{"formula": "Al at the symmetric Σ9 (221)[1-10] tilt GB in Rh (fcc)", "case": "on Rh sites, solute coverage 2.31 atoms/nm²", "xc": "DFT-r2SCAN", "d_min(Al-Rh) [Å]": 2.62, "Bader-analysis charge state of the aluminum solute (negative = electrons gained) [e]": 2.13, "normal expansion relative to the clean grain boundary [Å]": -0.01}
{"formula": "gas-phase dissociation SiCl2(PMe3) → SiCl(PMe3) + Cl", "xc": "CCSD(T)//ωB97X-D3(BJ)", "remark": "not checked against measurements", "bond dissociation energy D_0 [eV]": 4.19}